{"compound": "[Sn(C3H2O4)(OH)3(H2O)]− in water", "system": "distorted octahedral, singlet, ligand bound by 2 carboxyl O; ligand, in any protonation state: malonate", "method": "B3LYP-D4/C-PCM with no outer waters", "shortest bond length from Sn to the ligand's carboxyl O [Å]": 2.109, "longest bond length from Sn to the ligand's carboxyl O [Å]": 2.121, "shortest bond length from Sn to hydroxide [Å]": 2.020, "longest bond length from Sn to hydroxide [Å]": 2.029, "bond length from Sn to water [Å]": 2.314}
{"compound": "[Sn(C2O4)2]²⁻ dissolved in water", "system": "distorted seesaw, singlet, ligand bound by 4 carboxyl O; ligand, in any protonation state: oxalate", "method": "B3LYP-D4/C-PCM with no outer waters", "shortest bond length from Sn to the ligand's carboxyl O [Å]": 2.219, "longest bond length from Sn to the ligand's carboxyl O [Å]": 2.339}
{"compound": "[Sn(C10H12N2O8)]²⁻ dissolved in water", "system": "roughly trigonal prismatic, singlet, ligand bound by 2 amine N and 4 carboxyl O; ligand, in any protonation state: ethylenediaminetetraacetate", "method": "B3LYP-D4/C-PCM with no outer waters", "shortest bond length from Sn to the ligand's carboxyl O [Å]": 2.434, "longest bond length from Sn to the ligand's carboxyl O [Å]": 2.626, "bond length from Sn to the ligand's amine N [Å]": 2.492}